Simulation summary

At the r²SCAN level, an In atom (bonded to 6 O; 3.28 Å from the defect) at an O vacancy holding two H (charge +2; as one H on metal and a hydroxyl; the missing O was bonded to 4 In; nearest metals In at 1.9 Å, In at 2.4 Å, In at 2.5 Å, In at 2.9 Å and Zn at 3.5 Å) in amorphous indium-zinc oxide (2:1 In:Zn) (remark: not checked against measurements; a learned potential made the glass; without the cell's charged background, about 0.2 eV higher per unit of positive charge; with the core hole its sign may differ) shows an initial-state In 1s core-level binding energy shift relative to the In average in the defect-free film of 0.06 eV and an initial-state In 1s core-level binding energy shift relative to the same atom in the defect-free structure of 0.36 eV.
According to RPBE//rev-vdW-DF2, the reaction AlH3(N(CH3)3)* → AlH2(N(CH3)3)* + H* on a ruthenium (0001) surface precovered with 11.8 F nm⁻² (supercell area of 1.02 nm²) (remark: an adsorbed state may be short-lived; it may split as it lands; the saddle has no imaginary mode on a rigid slab; the saddle is mainly another motion than the bond's breaking) has an activation barrier relative to the adsorbed reactant of 0.00 eV.
According to PBEsol, an isolated Al adatom at the B-type step (triangular microfacet) on Pd(111) (remark: the adatom is metastable, as it's lower once it enters or rearranges the surface; the program warned about an electronic state) has an E(step foot) − E(terrace) of -1.007 eV.
At the optB86b-vdW on r2SCAN geometries level, Pd on N's site in VN (P-6m2) (rich limits set by the pure elements or spontaneous vacancies, ignoring other compounds) (remark: not checked against measurements) shows a solution energy of Pd under V-rich conditions, relative to bulk Pd of 7.02 eV and a solution energy of Pd under N-rich conditions, relative to bulk Pd of 9.75 eV.
At the r2SCAN on HSE06 geometries level, the C_Si–Ti_Si complex in 4H-SiC (#186) (4H polytype, charge -1, spin 1/2, on the quasi-cubic site of Si and the quasi-cubic site of Si, about C1 symmetry, nucleus: Si with 4 C at 1.83 to 1.90 Å, 3.03 Å from the atom with the most spin) shows a spin density integrated over the atom's Voronoi cell of 0.012 electrons.
According to HSE06, interstitial O near the interface of monoclinic HfO2(001) on amorphous SiO2 (5.1 Å into the monoclinic HfO2 from interface 2, bonded to 3 Hf + 1 O at charge +2, bonded to 3 Hf at charge -2) (remark: one site in one model; the defect moves or rebonds away from this site; this method missed its lab check) has a U_eff (q = 0) of 1.30 eV and a U_eff (q = -1) of -0.53 eV.
At the HSE06 band edges on the r2SCAN+rVV10 line-up level, an MFM capacitor at V = 0 (film: Pca21 Hf0.5Zr0.5O2 (001), both electrodes: TiN (111) with Ti termination) (8 cation planes thick, ordered alloy, rock-salt TiN strained to fit the film, single domain, polarization counted from cubic fluorite, with Al in place of all the outermost cations and 1/2 O removed for each outermost cation at its top interface, polarized away from the top interface) (remark: this method missed its lab check; the film became distorted at an interface) shows a Φ_n (P pointing away from the interface) of 1.94 eV, an electron barrier Φ_e at the interface with positive bound polarization charge of 0.80 eV, a hole Schottky barrier height with polarization pointing away from the interface of 3.80 eV and a hole barrier height for polarization directed toward the interface of 4.95 eV.
According to HSE06, a Cl_Te center in sphalerite ZnTe (minimum-energy configuration at every charge state) (remark: not checked against measurements) has an algebraically smallest eigenvalue of P_ij, the elastic dipole tensor, in the +1 charge state with E_F at the valence-band edge (positive if the crystal expands) of 0.0 eV, a median eigenvalue of P_ij for q = +1 and E_F = E_v (positive = lattice expansion) of 0.0 eV and a highest principal component of the elastic dipole tensor, P_max (charge state +1, Fermi level at the valence band maximum, positive for expansion of the host) of 3.0 eV.